We ran TASK on In substituting for Al near the a-Al<sub>2</sub>O<sub>3</sub>/a-InGaZn<sub>4</sub>O<sub>7</sub> interface (d = 0.9 Å from interface 1 into a-Al<sub>2</sub>O<sub>3</sub>, local coordination 4 × O) (remark: one site in one model; shallow levels aren't counted) and found that its most stable charge state over the full E<sub>F</sub> range of the a-InGaZn<sub>4</sub>O<sub>7</sub> bandgap is 0.00 e.